Calculated properties

GGA-PBEsol predicts that Cd2SeTe (P-4m2) (under biaxial strain of -2.4% in the (001) plane, other dimensions fixed) has an energy relative to the unstrained structure of 12.82 meV atom⁻¹ and a direction-averaged in-plane stress σip (positive for tension) of -2.668 GPa.
MACE-MPA-0 (machine-learned potential) predicts that Sn9Si7 (Cmm2) (-1.6% biaxial strain in the (001) plane) has an energy relative to the unstrained structure of 3.129 meV atom⁻¹ and a direction-averaged in-plane stress σip (positive for tension) of -1.119 GPa.
PET-OMat-S (machine-learned potential) predicts that CaTiCd4Sb4 (P2/m) (+2.4% uniaxial strain along [010]) has an energy relative to the unstrained structure of 1.152 meV atom⁻¹ and an axial stress under uniaxial loading (tensile positive) of 0.491 GPa.
revPBE predicts that NbWMo3 (Fmm2) (+2% (001) biaxial strain) (remark: doubtful) has an energy relative to the unstrained structure of 15.46 meV atom⁻¹.